Computed values

When a Cl atom (in ClH2Si; bonded to Si) of the adsorbed product of the step SiH2Cl2 → SiH2Cl* + Cl* on clean Cu(100) (0.99 nm⁻² coverage) is calculated with r²SCAN ΔSCF on r²SCAN+rVV10 geometries (remark: its lab check passed, but had no case like this; the product may have lower forms), the Cl 2p3/2 binding energy (referenced to the Fermi level, calibrated to one measured line) is 199.02 eV.
We ran HSE06 ΔSCF on r²SCAN+rVV10 geometries on a Cl atom (bonded to Si) of intact adsorbed SiCl2 on HfO2(-111) (monoclinic, hydroxylated, 2.3 terminal OH nm⁻² + 2.3 bridging OH nm⁻²) (0.76 nm⁻² coverage) (remark: its lab check passed, but had no case like this; at best metastable, as a reacted form is lower) and found that its Cl 2p3/2 binding energy (referenced to the vacuum level of the adsorbate-free surface, calibrated to one measured line) is 203.74 eV.
We ran HSE06 ΔSCF on r²SCAN+rVV10 geometries on a Cl atom (bonded to 2 Zr of the surface) of the adsorbed product of the step TiCl3* → TiCl2* + Cl* (earlier: TiCl4 dissociates at its bond to Cl) on pristine monoclinic ZrO2(-111) (0.75 nm⁻² coverage) (remark: its lab check passed, but had no case like this; the product may have lower forms) and found that its Cl 2p3/2 binding energy (referenced to the vacuum level of the adsorbate-free surface, calibrated to one measured line) is 203.21 eV.
We ran r²SCAN ΔSCF on r²SCAN+rVV10 geometries on a Cl atom (bonded to Mo, and to Ta of the surface; Cl-Mo 2.56 Å, Cl-surface Ta 2.46 Å; one of 2 alike) of intact adsorbed MoOCl4 on uncovered, distorted (100) face of TaN in its cubic phase (0.65 nm⁻² coverage) (remark: its lab check passed, but had no case like this; the thin slab distorts; the surface is metastable, as it has a lower form; partly dissociated, with a bond stretched by over 18%; the slab is probably too thin, so it may be 0.4 eV off; at best metastable, as a reacted form is lower) and found that its Cl 2p3/2 binding energy (referenced to the Fermi level, calibrated to one measured line) is 198.90 eV.
We ran r²SCAN ΔSCF on r²SCAN+rVV10 geometries on a Cl atom (bonded to Sn, and to Al of the surface) of intact adsorbed SnCl4 on pristine α-Al2O3(0001) (0.73 nm⁻² coverage) (remark: its lab check passed, but had no case like this; partly dissociated, with a bond stretched by over 18%; at best metastable, as a reacted form is lower) and found that its Cl 2p3/2 binding energy (referenced to the vacuum level of the adsorbate-free surface, calibrated to one measured line) is 204.29 eV.
When a Cl atom (in Cl4Mo; bonded to Mo) of reacted MoCl5 (split into Cl4Mo (on Ir and O) and Cl (on Ir)) on Ir(111), with a quarter layer of O in fcc hollows (2×2) (coverage 0.98 per nm²) is calculated with RPBE ΔSCF on r²SCAN+rVV10 geometries (remark: its lab check passed, but had no case like this; other products may be lower), the Cl 2p3/2 binding energy (referenced to the Fermi level, calibrated to one measured line) is 197.45 eV.
When a Cl atom (bonded to 2 Y of the surface) of reacted MoO2Cl2 (split into ClMoO2 (on O and Y) and Cl (on Y)) on hydroxylated bixbyite Y2O3(111), with 3.1 bridging OH per nm² (coverage 0.52 per nm²) is calculated with PBEsol ΔSCF on r²SCAN+rVV10 geometries (remark: its lab check passed, but had no case like this; other products may be lower), the Cl 2p3/2 binding energy (referenced to the vacuum level of the adsorbate-free surface, calibrated to one measured line) is 201.91 eV.
We ran r²SCAN ΔSCF on r²SCAN+rVV10 geometries on a surface Cl atom (bonded to Si of the adsorbate; 3.6 Å above the adsorbate-free surface's top heavy atom) beside reacted Si2H6 (split into ClH3Si (with Cl from the slab, with no bond to the surface) and SiH3 (on Ge)) on Si0.5Ge0.5(100)-(2×1), with one Cl on each dimer atom (coverage 0.82 per nm²) (remark: its lab check passed, but had no case like this; one random arrangement of the alloy; other products may be lower) and found that its Cl 2p3/2 binding energy (referenced to the vacuum level of the adsorbate-free surface, calibrated to one measured line) is 205.23 eV.
We ran r²SCAN ΔSCF on r²SCAN+rVV10 geometries on a Cl atom (bonded to Ti of the surface) of the adsorbed product of the step TaCl5 → TaCl4* + Cl* on bare (100) face of TiN (0.86 nm⁻² coverage) (remark: its lab check passed, but had no case like this; the product may have lower forms) and found that its Cl 2p3/2 binding energy (referenced to the Fermi level, calibrated to one measured line) is 197.92 eV.
When a Cl atom (bonded to Ti; one of 2 alike) of intact adsorbed TiCl4 on bare (110) face of GaAs (0.74 nm⁻² coverage) is calculated with PBEsol ΔSCF on r²SCAN+rVV10 geometries (remark: its lab check passed, but had no case like this), the Cl 2p3/2 binding energy (referenced to the vacuum level of the adsorbate-free surface, calibrated to one measured line) is 203.24 eV.
When a Cl atom (in Cl5Si2; bonded to Si, and to Al of the surface) of reacted Si2Cl6 (split into Cl5Si2 (on Al) and Cl (on Al)) on clean Al(111) (0.91 nm⁻² coverage) is calculated with RPBE ΔSCF on r²SCAN+rVV10 geometries (remark: its lab check passed, but had no case like this; other products may be lower), the Cl 2p3/2 binding energy (referenced to the Fermi level, calibrated to one measured line) is 199.37 eV.
When a Cl atom (bonded to W) of intact adsorbed WCl5 on bare Rh(111) (coverage 1.01 per nm²) is calculated with PBEsol ΔSCF on r²SCAN+rVV10 geometries (remark: its lab check passed, but had no case like this; includes a rearrangement of the slab; may be in another magnetic state; at best metastable, as a reacted form is lower; a charge-transfer final state, so the main line may lie higher), the Cl 2p3/2 binding energy (referenced to the Fermi level, calibrated to one measured line) is 197.77 eV.
We ran r²SCAN ΔSCF on r²SCAN+rVV10 geometries on a Cl atom (bonded to Hf, and to 3 Co of the surface; one of 2 alike) of intact adsorbed HfCp2Cl2 on clean Co(0001) (1.19 nm⁻² coverage) (remark: its lab check passed, but had no case like this) and found that its Cl 2p3/2 binding energy (referenced to the Fermi level, calibrated to one measured line) is 199.47 eV.
We ran PBEsol ΔSCF on r²SCAN+rVV10 geometries on a Cl atom (bonded to Si, and to Ti of the surface; one of 2 alike) of intact adsorbed SiCl2 on bare C54-TiSi2(001) (coverage 0.64 per nm²) (remark: its lab check passed, but had no case like this; the thin slab distorts; the surface is metastable, as it has a lower form; at best metastable, as a reacted form is lower) and found that its Cl 2p3/2 binding energy (referenced to the Fermi level, calibrated to one measured line) is 199.52 eV.
When a Cl atom (bonded to Si of the surface) of the adsorbed product of the step HfCl4 → HfCl3* + Cl* on clean α-quartz SiO2(0001), reconstructed with Si–O–Si bridges (0.70 nm⁻² coverage) is calculated with PBEsol ΔSCF on r²SCAN+rVV10 geometries (remark: its lab check passed, but had no case like this; the product may have lower forms), the Cl 2p3/2 binding energy (referenced to the vacuum level of the adsorbate-free surface, calibrated to one measured line) is 205.60 eV.
When a Cl atom (in Cl4W; bonded to W, and to W of the surface; one of 3 alike) of reacted WCl6 (split into Cl4W (on W) and 2 × Cl (on W)) on clean W(110) (0.88 nm⁻² coverage) is calculated with PBEsol ΔSCF on r²SCAN+rVV10 geometries (remark: its lab check passed, but had no case like this; other products may be lower), the Cl 2p3/2 binding energy (referenced to the Fermi level, calibrated to one measured line) is 199.09 eV.